- wurtzite AlN (space group P63mc), Ru on Al's site, charge -1, spin 1, about C3v symmetry, nucleus: N with 4 Al at 1.86 to 1.89 Å, 4.8 Å from the atom with the most spin, mean of 6 alike: HSE (remark: the ground state is unsure) ¹⁴N HFC principal value Aii (lowest in magnitude) 0.97 MHz, nitrogen-14 hyperfine interaction tensor eigenvalue with the middle absolute value 0.99 MHz, A(¹⁴N) principal value (largest in magnitude) 1.57 MHz, core polarisation term of the ¹⁴N isotropic HFCC -0.12 MHz
- wet-chemical oxidation of the Ge-Ge bond in the germanium model cluster GeH(GeH3)(OH)-GeH3 by aqueous peracetic acid containing HF, 3 further explicit waters, etchant at 1 mol/L, its parts already together, multistep oxidation: PBE0-D3(BJ)/SMD//B3LYP-D4 (remark: this method missed its lab check; B3LYP-D4 and ωB97M-V disagree, so the saddle may be misplaced; ωB97M-V's barriers for Ge and SiGe are far above those from measured etch rates) activation free energy at 25 °C (largest rise from the reactants or any earlier minimum) 93.7 kJ mol⁻¹, common logarithm of the transition-state theory (TST) rate per bond per second with 1 molar pre-associated etchant at 25 °C -3.6